Q: What does r²SCAN+D3(BJ) give for Al$_{2}$S$_{2}$BrI [Pmm2]?
A: The lowest optical phonon frequency at Γ (imaginary shown as negative) is 68.76 1/cm.

Task: estimate the DFT (r2SCAN) result for HgI2Cl [P1].
Answer: conduction-band effective mass 0.87 m₀